DFT results

Within ωB97M-V//ωB97X-D3(BJ), gaseous NiF(acac) (name: (acetylacetonato)fluoronickel) (remark: spin-contaminated) is found to have a C 2p contribution to the orbital from which the electron is removed in vertical ionisation of 60 %, an O 2p contribution to the orbital from which the electron is removed in vertical ionisation of 33 % and a root-mean-square orbital radius r_rms of the electron removed by vertical ionization of 1.7 Å.
The 30° Shockley partial dislocation on the basal plane in AlN [P63mc] (Burgers vector 1/3⟨1-100⟩, line along ⟨11-20⟩, glide plane (0001), core structure: Al core: glide set, with its core atoms paired along the line; N core: glide set, unreconstructed, dipole array with cores 14 Å apart) was studied in HSE06 on r2SCAN geometries (remark: not checked against measurements; the cell has little or no gap, so it may not be converged), where its total energy per unit length of dislocation line, E_core + E_el + E_SF, Al/N core average equals 1.028 eV/Å.
Within LAK on r2SCAN geometries, an O vacancy holding two H (charge +1; as two H on metals; the missing O was bonded to 2 In, 1 Ga and 1 Zn; nearest metals Ga at 2.1 Å, In at 2.2 Å, Zn at 2.3 Å, In at 2.5 Å and Zn at 3.2 Å) in amorphous InGaZnO4 (remark: not checked against measurements; a learned potential made the glass; the structure isn't a minimum in HSE06; this form is never the stable one in HSE06) is found to have an In, Ga and H hyperfine-induced ESR width (SD of the full spectrum about its centre) of 15.5 mT, an overall ESR hyperfine broadening from In, Ga and H nuclei (standard deviation σ, single dominant nucleus excluded) of 8.7 mT and a normalized participation ratio of the spin density (~170-atom cell) of 0.043.
polar orthorhombic (Pca21) ZrO2 with Sc on 6.25% of the cation sites and F on 3.12% of the anion sites (stress-free, one quasi-random Zr30Sc2O62F2 cell, uniform polarization reversal with the polar and spacer layers swapping roles) was studied in r2SCAN+rVV10 (remark: not checked against measurements; the band's highest image may be no saddle; another path to the same state is lower), where its ΔE_sw (switching barrier) equals 114.0 meV per formula unit.
Within r2SCAN on r2SCAN+rVV10 geometries, a C atom (in a molecule with no bond to the surface; bonded to 3 H and O) of intact adsorbed SiMe3(OMe) on amorphous SiO2 with a surface OH density of 4.1 nm⁻² (0.69 nm⁻² coverage) (remark: one small patch, and a learned potential made the glass; the surface is metastable, as it has a lower form) is found to have a ground-state q_Bader(C) of 0.55 e, a Bader charge of C with the core hole (hole charge included) of -0.58 e and a number of electrons gained by the adsorbate on core-hole formation from Bader analysis, which overestimates the charge transfer of 0.07.
Within rev-vdW-DF2//r2SCAN+rVV10, the reaction HBpin → C6H12BO2* + H* (by C-H scission; HBpin = pinacolborane) on bare W(110) slab (lateral cell area: 1.13 nm²) (remark: not checked against measurements) is found to have a reaction energy before product desorption, relative to the separated reactants of -2.22 eV.
Within HSE, interstitial P in alpha-Al2O3 [R-3c] (remark: a lower state may be missing; not converged with the cell's size; the host's gap may be too narrow; this method missed its lab check) is found to have a trap level E_t − E_v (+4/+3) of 2.10 eV, a trap depth E_c − E_t (+4/+3) of 6.01 eV, a trap level E_t − E_v (+3/+1) of 4.71 eV, a trap depth E_c − E_t (+3/+1) of 3.40 eV, a trap level E_t − E_v (+1/−1) of 5.56 eV and a trap depth E_c − E_t (+1/−1) of 2.55 eV.
A Cl atom (in C3H7Cl2Si; bonded to Si; one of 2 alike) of the adsorbed product of the step N-H* + Si(nPr)Cl3 → N-Si(nPr)Cl2* + HCl on (0001) face of beta-Si3N4 bearing 6.0 NH2 and 6.0 NH species per square nanometre (0.67 nm⁻² coverage) was studied in PBEsol ΔSCF on r2SCAN+rVV10 geometries (remark: its lab check passed, but had no case like this; the product may have lower forms), where its Cl 2p3/2 core-level binding energy (CLBE, from the surface's pre-adsorption vacuum level, aligned to one measured peak) equals 203.94 eV.
Within ωB97M-V//ωB97X-D3(BJ), the ionizing electron–WF4(OH) collision in the gas phase that yields the WF4 cation, a neutral OH fragment and 2 free electrons (remark: not checked against measurements) is found to have a thermochemical threshold E_th(0 K) of 12.96 eV.
Zn segregated at the Σ5 (310)[001] symmetric tilt grain boundary in bcc Mo (areal solute density 1/0.78 nm⁻²) was studied in GGA-PBEsol (remark: only its sign in r2SCAN was checked against measurements), where its change in Griffith work of interfacial separation per solute atom (Rice-Wang, negative if embrittling), solute at the energetically preferred site on either fracture surface equals -1.42 eV.
Within ωB97M-V//ωB97X-D3(BJ), gaseous SnClI2 (name: chlorodiiodotin) (remark: not checked against measurements; probably a little low, as the bonds to iodine come out too short) is found to have an EA_vert of 3.19 eV and a vertical detachment energy of the anion of 4.18 eV.
ZnO:Mg (4.17 cat%), layered hexagonal structure with the layers fixed flat (fully relaxed, single Zn46Mg2O48 SQS) was studied in r2SCAN+rVV10 (remark: the same calculation in HSE06 missed its lab check), where its calculated E_gap (counting any defect levels) equals 1.49 eV.
One N2 molecule in amorphous HfSiO4 was studied in transition-state theory on r2SCAN+rVV10 (remark: not checked against measurements; a learned potential made the glass; uncertain by an order of magnitude or more; a real film may be far more permeable; in some cells what the saddle joins is unconfirmed, or the top is approximate, as no saddle converged), where its log10 of the permeability coefficient in mol/(m·s·Pa) at infinite dilution and 25 °C, median over 5 simulation cells equals -46.1, its log10 of the permeability coefficient in mol/(m·s·Pa) at infinite dilution and 200 °C, median over 5 simulation cells equals -34.7, its log10 of the permeability coefficient in mol/(m·s·Pa) at infinite dilution and 400 °C, median over 5 simulation cells equals -28.9 and its log10 of the permeability coefficient in mol/(m·s·Pa) at infinite dilution and 900 °C, median over 5 simulation cells equals -22.7.
An S atom (bonded to H and C, and to Si of the surface) of intact adsorbed EtSH on clean (100) surface of silicon with p(2×2) ordering of buckled dimers (0.85 nm⁻² coverage) was studied in r2SCAN ΔSCF on r2SCAN+rVV10 geometries (remark: not checked against measurements; at best metastable, as a reacted form is lower), where its S 2p3/2 core-electron binding energy shift (ΔCEBE) relative to S bonded to H and C in the free ethanethiol molecule equals 0.07 eV, its initial-state part of the S 2p3/2 shift (relative to S bonded to H and C in gaseous EtSH) equals 2.86 eV and its final-state (screening) part of the S 2p3/2 shift (relative to S bonded to H and C in gaseous EtSH) equals -2.79 eV.
The reaction HfCl4 → HfCl3* + Cl* at a full inhibitor layer of 1,3-dimethylimidazol-2-ylidene (bound by IMe → C5H7N2* + ½ H2; 3.4 per nm²), less one molecule per cell, on bare Cu(111) (1.48 nm² cell) was studied in r2SCAN+rVV10 (remark: the inhibitors move aside, over an unknown barrier), where its Bader charge of the reacting Hf atom at the transition state equals 2.16 e and its Bader charge of the reacting Cl atom at the transition state equals -0.62 e.
CH2CC* dissociation to CHCC* + H* at the (211) surface of rhodium was studied in rev-vdW-DF2 (remark: not checked against measurements), where its reaction energy with each species adsorbed separately equals 0.30 eV.
Within r²SCAN, the bcc W(110) / 1 atomic plane of bcc Ta(110) / bcc W(110) junction (listed bottom to top, strain ≤ 2.7%, close-packed rows parallel) (remark: an idealized interface) is found to have an interlayer separation d (Ta/upper W) of 2.29 Å and a smallest Ta–W nearest-neighbor distance at the interface with the upper W of 2.80 Å.
Interstitial Co in monoclinic HfO2 [P21/c] (net spin 0 μB at charge -1 and 1 μB at charge -2) was studied in HSE (remark: a lower electronic state was found; one charge is never the lowest (negative U); such energies were too low in their lab check), where its vertical photoionisation energy for electron release from charge state -2 equals 3.34 eV.
A Zn atom (bonded to 4 O; 3.71 Å from the defect) at an O vacancy (charge +2; the missing O was bonded to 2 Ga and 2 Zn; nearest metals Ga at 2.5 Å, Zn at 2.6 Å, Zn at 3.0 Å, Ga at 3.1 Å and Zn at 3.1 Å) in amorphous gallium-zinc oxide (1:1 Ga:Zn) was studied in r²SCAN (remark: such values missed their lab check; a learned potential made the glass), where its C_Q(⁶⁷Zn) equals -16.4 MHz and its asymmetry parameter of the nuclear quadrupole interaction equals 0.53.
The band of the up-and-down vibration of H bonded to three Ru (one mode per cell) at the reacting site before the step F* + H* → HF (earlier: HF dissociates at a bond to H) on bare Ru(0001) (1.0 nm² cell) was studied in rev-vdW-DF2 (remark: such values missed their lab check in r2SCAN+rVV10), where its vibrational frequency in the harmonic approximation equals 1103 cm⁻¹.
F atom transfer from adsorbed SiCl2F to the Si-terminated C54-TiSi2(111) surface, leaving SiCl2* was studied in harmonic transition-state theory on r2SCAN+rVV10//rev-vdW-DF2 (remark: the same calculation in rev-vdW-DF2 missed its lab check on barriers), where its log10 of the forward rate constant in s⁻¹ at 200 °C equals 7.4, its log10 of the forward rate constant in s⁻¹ at 300 °C equals 8.3, its log10 of the forward rate constant in s⁻¹ at 400 °C equals 9.0 and its log10 of the backward rate constant in site⁻¹ s⁻¹ at 300 °C and unit coverages equals 11.3.
SiGe (F-43m) with B on 6.25% of the Ge sites (1.5×10²¹ cm⁻³) (ordered alloy, periodic array of neutral dopants, at the undoped r2SCAN lattice, no spin-orbit coupling) was studied in HSE06 on r2SCAN geometries (remark: not checked against measurements), where its ratio of free-hole concentration to dopant concentration equals 1 and its calculated band gap of the pristine host equals 1.091 eV.
Within LDA on rescaled PBEsol geometries, the (7 7 -1) face of Ag [Fm-3m] (stepped surface with (110) terraces, unreconstructed) (remark: not checked against measurements) is found to have an electron work function of 4.58 eV.
the cleavage of the Al–O bond by aqueous HF2⁻ in the Al(OH)F(H2O)-OAl(OH)2(H2O) cluster model of Al2O3 (3 extra explicit H2O, [etchant] = 1 M, incoming ligand coordinates to the metal first) was studied in B3LYP-D4/C-PCM (remark: this method missed its lab check; the metal has fewer neighbors than in many solids, so may react far more easily than its film; the metal may hold too few waters; ωB97M-V's barriers on metals are below measured ones; forms with a further bridge, which can be much lower, were left out), where its ΔG at 25 °C from the lower to the upper of the two points defining the ωB97M-V barrier equals 34.7 kJ/mol.